Computed values

At the r2SCAN level, orthorhombic magnesium germanium nitride [Pna2₁] shows a ΔH_f of -0.73 eV/atom.

At the r2SCAN level, tetragonal ordered W₀.₅Mo₀.₅Si₂ [P4/mmm] shows a ΔH_f of -0.39 eV/atom.

At the r2SCAN level, tetragonal HgAgBa₄GeSb [P4/mmm] shows a ΔH_f of -0.74 eV/atom.

At the r2SCAN+rVV10 level, La3InTe5 [Cmcm] shows a ΔH_f of -1.50 eV/atom.